* tausonite (strontium titanium trioxide), interstitial Mn atom: r2SCAN with HSE06 band edges (remark: a lower state may be missing) ZPL position for hole capture by a center of charge +2 2.30 eV, structural relaxation energy after a defect of charge +2 captures a hole 0.46 eV, average vibrational quantum for hole capture by a center of charge +2 76 meV, lower-bound Huang-Rhys factor for capture of a hole by the defect with charge +2 6.1, classical nonradiative hole-trapping barrier (defect charge +2 before capture) 1.85 eV, PL band width W(300 K) for hole capture by the +2 state 0.46 eV
* NH2/NH-terminated β-Si3N4(0001) (6.0 NH2 nm⁻², 6.0 NH nm⁻²), band of the bend of CH bonded to two C (the 9th highest in wavenumber of 9 such; one mode per cell) at the reacting site after the step N-H* + SiPh(OMe)3 → N-SiPh(OMe)2* + MeOH, computational cell 1.5 nm² in area: rev-vdW-DF2 (remark: not checked against measurements; the product may have lower forms) out-of-plane IR intensity per cell 27 km/mol
* 4H-carborundum, vacancy-Sc pair (v_{C}–Sc_{Si}), ground-state configuration in each charge state: DD-r2SCAN (remark: not checked against measurements) relaxation volume of the defect with charge +1, electron chemical potential at the VBM 5.1 Å3, relaxation volume ΔV_rel of the +1 charge state, Fermi energy at the conduction band edge 5.6 Å3, strain derivative of the defect formation energy, dE_f/dε, for biaxial tension in the (001) plane, q = +1, EF at the VBM -213 meV/%, lowest slope of formation energy vs. tensile strain among defect orientations, uniaxial stress along [100], charge +1, Fermi level at the valence band maximum -100 meV/%, maximum strain derivative of the defect formation energy over orientations, uniaxial tension along [100], charge state +1, Fermi level at the VBM -54 meV/%
* cubic yttrium sesquioxide in Ia-3, Zr-Si pair (Zr_{Y}–Si_{Y}), ground-state configuration in each charge state: DFT-HSE06 (remark: the supercell may bias an open shell's anisotropy; its two charges lie on unlike sites or axes; not checked against measurements) CTL (0/-1) referenced to the valence band edge, cell volume changed hydrostatically by -1.5% 5.240 eV, CTL (0/-1) referenced to the valence band edge, cell volume changed hydrostatically by +1.5% 4.995 eV, charge transition level ε(0/-1) relative to the VBM at -2% biaxial strain in the (001) plane, most favorable defect orientation 5.184 eV, charge transition level ε(0/-1) relative to the VBM at +2% biaxial strain in the (001) plane, most favorable defect orientation 4.874 eV, Fermi level above EV at which the stable charge state changes between 0 and -1, for the lowest-energy defect orientation at -1% strain under uniaxial stress along [110] 5.143 eV, Fermi level above EV at which the stable charge state changes between 0 and -1, for the lowest-energy defect orientation at +1% strain under uniaxial stress along [110] 5.111 eV
* gallium zinc oxide (amorphous, 1 Ga per 5 Zn), Zn atom (bonded to 4 O; to 5 O without the defect; 2.00 Å from the defect) at an O vacancy with one H 2.3 Å away (charge -1; as H on metal; the missing O was bonded to 1 Ga and 3 Zn; the metals nearest to the vacant site are Zn at 1.3 Å, Ga at 1.5 Å, Zn at 2.0 Å, Zn at 2.4 Å and Zn at 3.5 Å): DFT-r2SCAN (remark: not checked against measurements; a learned potential made the glass; metals trap two of the electrons, and in HSE06 such forms are almost never as stable as charge +1; without the cell's charged background, about 0.2 eV higher per unit of positive charge; with the core hole its sign may differ) initial-state Zn 1s binding energy relative to the average for zinc in the defect-free film 0.44 eV, Zn 1s BE shift (initial state only, same atom, defective minus pristine) 0.61 eV
* clean W(110) surface, Mg atom (bonded to 2 C, and to 4 W of the surface) of intact adsorbed MgCp2, surface coverage 0.88 nm⁻²: PBEsol ΔSCF on r2SCAN+rVV10 geometries (remark: not checked against measurements; partly dissociated, with a bond stretched by over 18%) core-level Mg 2p3/2 binding-energy shift (relative to Mg bonded to 10 C in gaseous MgCp2, after adding the adsorbate-free surface's work function) -1.89 eV
* wurtzite GaN in P63mc, Ca on Ga's site next to Fe on Ga's site, charge +1, spin 5/2, about Cs symmetry: DFT-HSE06 (remark: the ground state is unsure) summed spin population Σρ(Ca) 0.04 electrons, summed spin population Σρ(Fe) 3.67 electrons, summed spin population Σρ(Ga) 0.09 electrons, summed spin population Σρ(N) 1.20 electrons
* bare wurtzite ZnO(10-10), Al atom (in CH3Al; bonded to C, and to 3 O of the surface) of the adsorbed product of the step AlMe2* → AlMe* + Me* (earlier: AlMe3 monomer dissociates at its bond to Me), coverage 0.75 per nm²: PBEsol ΔSCF on r2SCAN+rVV10 geometries (remark: its lab check passed, but had no case like this; its calibration, in a metal, may not carry over; the product may have lower forms) Al 2p3/2 BE (vs. E_vac of the adsorbate-free surface, one-point calibration to experiment) 78.31 eV